Relaxed structures from a DFT study of interstitial H near the interface of Al2O3 on 4H-SiC(0001)

They can include metastable forms and reference structures, such as a clean host or a free molecule. Learned potentials proposed many of the starting structures, and made any amorphous part.

A periodic cell (Al100C150H9O162Si150, net moment 1 μB), relaxed in HSE06:
571
Lattice="10.6706 11.0892 0 -11.5242 11.0892 0 0.2194 0.2714 24.2736" pbc="T T T"
C -3.361 11.879 0.127
C -3.801 3.748 0.243
C -4.624 6.654 0.234
C 0.433 8.204 0.195
C -5.524 9.621 0.188
C 5.582 9.657 0.221
C 7.739 11.894 0.153
C -1.214 14.164 0.226
C -4.23 14.825 0.219
C -7.264 15.514 0.191
C 3.841 15.525 0.185
C -5.075 17.757 0.203
C -0.016 19.291 0.206
C 0.035 0.091 0.327
C -0.806 3.06 0.276
C -7.677 7.505 0.277
C 3.434 7.517 0.326
C -2.427 8.909 0.258
C -8.531 10.463 0.274
C 2.588 10.475 0.285
C -0.374 11.171 0.297
C -6.369 12.597 0.327
C 4.737 12.611 0.339
C -2.88 19.991 0.294
C 2.19 2.319 0.385
C 1.249 5.218 0.393
C -1.654 5.973 0.445
C 1.777 13.421 0.375
C 0.844 16.321 0.364
C -2.086 17.062 0.425
Si -2.516 2.517 0.835
Si -6.37 6.186 0.778
Si 4.723 6.18 0.786
Si -4.213 8.399 0.799
Si 6.87 8.397 0.814
Si -5.054 11.348 0.811
Si 6.051 11.371 0.843
Si -2.936 13.606 0.795
Si 0.44 1.829 0.923
Si -3.381 5.45 0.923
Si 1.693 7.007 0.869
Si -7.19 9.201 0.905
Si 3.913 9.212 0.934
Si -10.244 9.888 0.889
Si 0.872 9.893 0.888
Si -2.107 10.677 0.858
Si 8.98 10.673 0.882
Si 0.021 12.925 0.886
Si -5.935 14.351 0.853
Si 5.163 14.362 0.865
Si -3.822 16.539 0.886
Si 1.259 18.101 0.861
Si 2.614 4.04 1.004
Si -1.19 7.696 0.986
Si -8.053 12.148 0.99
Si 3.053 12.159 0.998
Si 2.192 15.142 1.002
Si -1.632 18.781 1
Si -0.42 4.731 1.086
Si -0.837 15.826 1.054
C -6.371 6.223 2.713
C 4.727 6.217 2.721
C -4.199 8.436 2.718
C 6.888 8.434 2.729
C -5.065 11.381 2.729
C -2.935 13.607 2.727
C 0.478 1.803 2.807
C -2.515 2.521 2.756
C -3.377 5.471 2.805
C 1.74 6.963 2.778
C -1.222 7.705 2.843
C -7.219 9.2 2.779
C 3.885 9.209 2.802
C -10.197 9.92 2.782
C 0.91 9.92 2.779
C -2.082 10.666 2.756
C 9.008 10.665 2.775
C 6.033 11.392 2.752
C -8.065 12.139 2.833
C 3.036 12.147 2.84
C 0.055 12.89 2.78
C -5.934 14.352 2.758
C 5.163 14.36 2.768
C 2.178 15.114 2.849
C -3.809 16.56 2.78
C 1.313 18.054 2.772
C 2.601 4.02 2.853
C -0.398 4.737 2.91
C -0.818 15.827 2.884
C -1.654 18.788 2.853
Si -1.242 1.3 3.413
Si -5.091 4.997 3.4
Si 3.037 5.753 3.418
Si -2.944 7.205 3.412
Si -5.92 7.946 3.361
Si 5.173 7.942 3.372
Si -8.922 8.687 3.412
Si 2.18 8.687 3.417
Si -0.804 9.439 3.417
Si -3.788 10.16 3.378
Si 7.303 10.158 3.392
Si -6.763 10.906 3.415
Si 4.335 10.912 3.431
Si -9.78 11.641 3.427
Si 1.32 11.644 3.421
Si -1.664 12.39 3.394
Si -4.642 13.113 3.366
Si 6.451 13.12 3.389
Si -7.624 13.873 3.436
Si 3.473 13.879 3.442
Si -2.542 15.322 3.426
Si -5.517 16.079 3.392
Si 2.609 16.848 3.416
Si -3.378 18.287 3.409
Si -1.237 20.524 3.425
Si 0.899 3.51 3.476
Si -2.116 4.234 3.453
Si 0.052 6.477 3.467
Si 0.472 14.598 3.46
Si -0.375 17.563 3.462
C -1.236 1.3 5.307
C 0.905 3.508 5.346
C -2.1 4.245 5.333
C -5.084 4.998 5.295
C 3.037 5.739 5.31
C 0.052 6.472 5.341
C -2.944 7.211 5.303
C -5.925 7.948 5.271
C 5.17 7.945 5.277
C -8.914 8.684 5.305
C 2.183 8.684 5.308
C -0.803 9.438 5.304
C -3.791 10.161 5.278
C 7.302 10.16 5.288
C -6.776 10.904 5.301
C 4.32 10.908 5.312
C -9.771 11.641 5.312
C 1.327 11.643 5.308
C -1.659 12.389 5.293
C -4.647 13.115 5.275
C 6.446 13.12 5.291
C -7.629 13.864 5.318
C 3.467 13.868 5.323
C 0.479 14.597 5.334
C -2.525 15.332 5.314
C -5.509 16.082 5.289
C 2.612 16.831 5.309
C -0.373 17.558 5.336
C -3.373 18.295 5.3
C -1.232 20.525 5.31
Si 0.474 1.781 5.941
Si 2.616 4.011 5.939
Si -0.384 4.742 5.95
Si -3.376 5.489 5.93
Si -6.353 6.232 5.927
Si 4.745 6.226 5.923
Si 1.76 6.963 5.946
Si -1.236 7.711 5.928
Si -4.224 8.442 5.919
Si 6.872 8.438 5.919
Si -7.203 9.178 5.921
Si 3.893 9.177 5.924
Si 0.905 9.916 5.931
Si -2.089 10.664 5.916
Si 9.005 10.662 5.923
Si -5.069 11.391 5.912
Si 6.027 11.393 5.922
Si -8.06 12.135 5.925
Si 3.036 12.138 5.929
Si 0.048 12.871 5.935
Si -2.95 13.609 5.923
Si 8.145 13.611 5.937
Si -5.916 14.356 5.917
Si 5.178 14.362 5.926
Si 2.187 15.102 5.939
Si -0.811 15.829 5.941
Si -3.802 16.572 5.922
Si 1.333 18.052 5.945
Si -1.664 18.796 5.926
Si 0.477 21.004 5.932
C 0.48 1.779 7.821
C 2.618 4.006 7.822
C -0.381 4.74 7.829
C -3.364 5.495 7.809
C 4.748 6.226 7.811
C 1.76 6.953 7.826
C -1.233 7.712 7.804
C -4.227 8.443 7.808
C 6.87 8.438 7.804
C -7.207 9.18 7.817
C 3.889 9.178 7.817
C 0.911 9.909 7.813
C -2.09 10.663 7.8
C 9.005 10.663 7.805
C -5.077 11.388 7.797
C 6.019 11.389 7.803
C -8.059 12.137 7.806
C 3.037 12.139 7.81
C 0.056 12.869 7.817
C -2.951 13.609 7.811
C 8.143 13.612 7.821
C -5.911 14.36 7.804
C 5.184 14.365 7.81
C 2.189 15.097 7.824
C -0.806 15.827 7.821
C -3.789 16.577 7.802
C 4.321 17.321 7.816
C 1.334 18.043 7.828
C -1.66 18.798 7.801
C 0.483 20.997 7.813
Si -0.815 3.006 8.436
Si -1.659 5.993 8.443
Si 3.466 7.453 8.449
Si 0.475 8.182 8.446
Si -2.52 8.937 8.436
Si 8.576 8.934 8.432
Si -8.486 10.417 8.447
Si 2.612 10.418 8.449
Si -0.373 11.136 8.429
Si -3.383 11.88 8.434
Si 7.713 11.883 8.44
Si -6.347 12.632 8.419
Si 4.75 12.635 8.423
Si -9.332 13.369 8.442
Si 1.766 13.37 8.446
Si -1.24 14.094 8.43
Si -7.195 15.588 8.435
Si 3.9 15.593 8.44
Si -2.085 17.077 8.437
Si -5.065 17.801 8.448
Si 0.047 19.27 8.445
Si -0.802 22.225 8.43
Si 1.33 5.228 8.456
Si -4.639 6.718 8.457
Si -5.501 9.669 8.461
Si 5.596 9.664 8.455
Si -4.209 14.868 8.45
Si 6.885 14.875 8.456
Si 0.901 16.318 8.459
Si 3.038 18.547 8.456
C -0.827 2.991 10.313
C -1.639 6.008 10.312
C -4.631 6.714 10.341
C 3.457 7.446 10.343
C 0.485 8.168 10.336
C -2.523 8.943 10.312
C 8.572 8.941 10.306
C -0.366 11.121 10.31
C -3.403 11.871 10.329
C 7.691 11.878 10.333
C -6.347 12.644 10.29
C 4.752 12.649 10.293
C -9.327 13.374 10.349
C -1.249 14.078 10.307
C -7.192 15.58 10.328
C 3.903 15.586 10.332
C -2.066 17.092 10.306
C -5.058 17.794 10.329
C 0.058 19.258 10.335
C -0.798 22.211 10.309
C 1.33 5.209 10.358
C -5.511 9.664 10.372
C 5.586 9.656 10.357
C -8.488 10.431 10.35
C 2.613 10.431 10.353
C 1.774 13.376 10.355
C -4.195 14.886 10.366
C 6.897 14.899 10.367
C 0.9 16.3 10.367
C 3.03 18.544 10.354
Si 0.474 1.765 10.893
Si 2.628 4.007 10.934
Si -0.408 4.73 10.932
Si 4.765 6.223 10.934
Si 3.878 9.167 10.944
Si 0.91 9.886 10.94
Si -2.093 10.658 10.901
Si 8.997 10.659 10.893
Si -8.037 12.162 10.947
Si 0.05 12.855 10.893
Si -2.961 13.59 10.888
Si 8.126 13.601 10.892
Si -5.897 14.358 10.908
Si 5.199 14.364 10.913
Si 2.202 15.099 10.943
Si -0.84 15.816 10.939
Si 4.337 17.318 10.942
Si -1.665 18.814 10.94
Si 0.479 20.978 10.938
Si -3.309 5.554 11.033
Si 1.753 6.924 10.955
Si -1.237 7.728 10.952
Si -4.219 8.43 10.998
Si 6.876 8.422 10.987
Si -7.221 9.179 10.959
Si -5.118 11.394 10.976
Si 5.976 11.385 10.968
Si 3.067 12.163 10.955
Si -3.738 16.634 11.02
Si 1.326 18.017 10.961
H 0.503 1.713 12.367
H 4.735 6.196 12.425
H 0.071 12.809 12.368
H 4.307 17.29 12.433
O -0.518 4.666 12.513
O -2.001 10.731 12.535
O 9.075 10.735 12.526
O -3.065 13.503 12.548
O -0.963 15.737 12.521
O 2.789 4.018 12.613
O 1.836 6.876 12.615
O -1.34 7.904 12.604
O -4.173 8.303 12.596
O 6.915 8.284 12.583
O -7.347 9.287 12.615
O 3.751 9.251 12.598
O 0.893 9.683 12.582
O 5.747 11.424 12.593
O -5.336 11.475 12.616
O -7.895 12.26 12.623
O 3.22 12.257 12.633
O 8.005 13.553 12.554
O -5.899 14.274 12.579
O 5.195 14.298 12.584
O 2.362 15.116 12.623
O -3.533 16.803 12.644
O 1.415 17.975 12.624
O -1.766 18.981 12.589
O 0.464 20.785 12.58
O -3.093 5.724 12.66
Al 4.25 10.831 13.451
Al -6.856 10.873 13.493
Al -7.48 13.999 13.526
Al 3.614 14.015 13.548
Al -3.409 18.49 13.527
Al -1.735 4.1 13.643
Al -2.968 7.445 13.551
Al 2.035 8.486 13.643
Al 1.612 19.598 13.647
Al -0.903 9.436 13.67
Al 9.134 12.135 13.734
Al -4.611 13.39 13.707
Al -2.154 15.145 13.665
Al -1.366 20.522 13.652
Al -1.946 12.11 13.754
Al 6.485 13.482 13.758
Al 2.565 5.406 13.916
Al 2.13 16.517 13.924
O -0.769 2.614 14.112
O -1.182 13.679 14.148
O -0.597 11.108 14.413
O 10.445 11.103 14.413
O -3.786 14.818 14.54
O -3.346 3.794 14.589
O -2.36 8.914 14.616
O -8.382 10.149 14.609
O 2.736 10.139 14.579
O -3.556 12.087 14.601
O 7.533 12.133 14.582
O -6.407 12.998 14.61
O 4.743 13.092 14.636
O -2.805 19.948 14.581
O 3.947 4.371 14.704
O 2.9 7.068 14.694
O 3.508 15.498 14.722
O 2.457 18.183 14.717
O 0.071 19.892 14.742
O 0.507 8.775 14.755
O 1.275 4.535 14.945
Al -10.046 11.01 14.885
Al 1.11 11.034 14.879
O -9.545 12.718 14.912
O 1.623 12.745 14.883
O 0.846 15.62 14.946
O -1.317 5.231 15.022
Al 0.691 2.785 15.055
O 5.152 10.523 15.119
Al 0.302 13.862 15.056
O -1.763 16.255 15.076
O -3.448 6.849 15.239
O -5.963 10.484 15.174
O -3.884 17.861 15.208
Al -3.115 5.17 15.706
Al -3.602 16.165 15.691
Al -4.408 11.185 15.802
Al 6.71 11.184 15.764
Al 0.15 5.5 15.941
Al 3.837 9.636 16.031
Al -0.282 16.549 15.967
Al -7.305 9.626 16.082
Al -2.907 8.407 16.224
Al -6.79 12.441 16.234
Al 4.349 12.462 16.225
Al -3.344 19.423 16.178
Al 2.875 7.164 16.445
Al -7.064 15.434 16.387
Al 4.009 15.485 16.408
Al 2.405 18.246 16.475
Al -0.041 19.693 16.54
O -0.189 2.407 16.622
O 0.998 6.89 16.59
Al 0.415 8.621 16.57
O -10.595 10.633 16.647
O 0.626 10.651 16.636
O -0.51 13.434 16.646
O 0.545 17.964 16.581
O -5.287 15.409 16.711
O -6.596 8.014 16.837
O 4.569 8.072 16.752
O 2.332 8.871 16.822
O 7.425 9.99 16.825
O 5.788 15.498 16.756
O -8.824 8.882 16.858
O -3.704 10.02 16.91
O -5.136 12.464 16.89
O 6.008 12.482 16.888
O -7.681 11.131 17.042
O 3.495 11.125 17.007
O -7.515 13.832 17.11
O 3.648 13.858 17.128
O -1.775 19.503 17.082
O 3.272 5.51 17.201
O -1.338 8.486 17.162
O -2.178 5.137 17.29
O -2.724 16.006 17.317
O 2.808 16.617 17.258
Al 0.104 0.931 17.543
O 0.35 4.712 17.599
Al -0.132 12.005 17.601
O -0.103 15.781 17.626
Al -1.076 3.609 17.731
O -3.794 7.483 17.719
Al -4.636 14.013 17.7
Al 6.38 14.072 17.693
Al -1.473 14.588 17.732
O -4.172 18.533 17.658
Al -9.242 10.438 17.867
Al 1.987 10.41 17.865
Al 5.709 7.914 18.106
O -2.955 13.605 18.061
O 8.054 13.861 18.134
Al -5.474 7.773 18.2
Al 1.913 5.055 18.308
Al -2.445 6.511 18.362
O 9.341 11.385 18.399
O 1.48 12.133 18.415
O -9.782 12.155 18.379
Al 1.437 16.244 18.408
Al -3.072 17.349 18.377
Al -8.285 13.12 18.54
Al 7.413 10.422 18.625
O -1.347 11.167 18.595
Al 2.879 13.2 18.575
O 0.677 9.062 18.691
Al -3.966 10.269 18.704
O 0.107 20.068 18.683
O 5.742 9.585 18.838
O -5.555 9.465 18.893
Al -1.629 19.77 18.876
Al -1.132 9.091 18.986
O -0.48 2.658 19.214
O 2.344 3.492 19.166
O 5.298 6.551 19.244
O -0.863 13.658 19.229
O 1.943 14.629 19.187
O 2.899 9.904 19.287
O -5.354 14.471 19.325
O -1.762 18.051 19.335
O -1.242 7.241 19.416
O -8.452 9.991 19.352
Al -2.355 12.488 19.402
Al 8.668 12.699 19.427
O 5.712 14.58 19.37
O -5.728 6.46 19.51
O -6.956 12.23 19.479
O 4.208 12.302 19.471
O 1.995 6.312 19.64
O -2.849 9.308 19.637
O 8.348 9.266 19.599
Al 4.475 10.517 19.626
O -4.124 11.849 19.553
O 6.949 11.966 19.59
Al -6.821 10.419 19.684
O 1.273 17.511 19.683
O -2.954 5.536 19.763
O -3.632 16.558 19.816
Al 1.374 19.474 19.847
Al 1.934 8.487 19.867
Al -4.611 5.133 19.952
Al -5.331 16.174 19.985
Al 0.986 2.816 20.12
Al 0.596 13.918 20.129
Al 3.794 6.276 20.278
Al -5.64 13.114 20.45
Al 5.519 13.161 20.459
O -7.656 8.147 20.561
O 3.536 7.974 20.684
Al -1.665 6.301 20.921
Al -2.192 17.293 20.934
O -0.82 9.68 21.02
Al -6.658 6.887 21.066
O -10.015 12.447 21.055
O 1.108 12.453 21.062
O -1.269 20.8 21.133
O 0.589 4.134 21.217
O -1.904 12.226 21.216
O 9.225 12.333 21.207
O 0.246 15.256 21.199
H 5.057 8.042 21.274
Al -2.553 9.197 21.436
Al 8.539 9.192 21.437
O -6.593 10.32 21.449
O 4.55 10.35 21.414
Al 1.04 16.905 21.427
Al 1.396 5.727 21.546
O 1.491 9.08 21.518
Al -0.358 11.369 21.516
O 0.978 20.031 21.545
Al 10.717 11.382 21.55
O -7.118 13.602 21.623
O 4.005 13.644 21.621
O 2.987 16.568 21.61
O 3.156 5.347 21.695
O -0.032 6.873 21.673
O -2.791 7.408 21.728
O -0.574 17.902 21.703
O -3.265 18.477 21.699
O -4.652 5.173 21.788
O -5.348 7.881 21.847
O 5.888 8.15 21.795
O -4.346 13.412 21.791
O 6.795 13.473 21.809
O -5.12 16.243 21.863
O -1.875 4.718 22.044
Al -8.062 9.306 22.049
O -3.827 10.351 21.978
O 7.346 10.457 21.964
O -2.3 15.736 21.995
Al 3.137 9.294 22.083
Al -8.554 12.518 22.146
Al 2.58 12.522 22.148
Al -3.285 12.032 22.383
Al 7.884 12.109 22.406
Al 0.034 8.575 22.497
Al -5.346 9.592 22.495
Al 5.823 9.796 22.543
Al -3.911 15.047 22.518
Al -4.725 17.9 22.526
Al -0.473 19.601 22.514
Al -3.464 3.991 22.554
Al -4.198 6.803 22.58
Al -7.58 15.131 22.625
Al 3.507 15.16 22.624
Al -0.703 15.304 22.739
Al -0.33 4.136 22.781
O -8.371 10.935 23.043
O -7.527 8.044 23.135
O -1.731 9.161 23.141
O 2.819 10.955 23.06
O 0.365 0.455 23.194
O 2.594 2.799 23.206
O 3.645 8.101 23.209
O 0.009 11.416 23.16
O 2.187 13.901 23.194
O 0.778 16.365 23.224
O -2.217 20.191 23.18
O 1.078 5.243 23.285
H -6.172 12.863 23.507
H 4.94 12.879 23.519
H -1.378 6.276 23.631
H -1.806 17.393 23.611
